Simulation summary

AMSET without the carriers' screening of phonons (r²SCAN's bands fitted to HSE06's, with spin-orbit coupling) gives scheelite SrWO4 [I41/a] an AMSET electron drift mobility at T = 900 K of 0.0 cm²/Vs, a maximum n-type power factor at 900 K (AMSET) of 1.3 μW/(cm K²), an AMSET-predicted Seebeck coefficient α at 900 K for 10¹⁹ cm⁻³ electron doping of -597 μV/K, a maximum n-type thermoelectric figure of merit at 900 K for an assumed κ_L of 0.12, an electron drift mobility along the second-best axis at T = 900 K from AMSET of 0.0 cm²/Vs and an intrinsic electron–polar-phonon scattering rate at 900 K of 1278.6 per ps.
r²SCAN predicts that Co₅Ir₂ [C2/m] has a volume per atom of 12 Å³ per atom.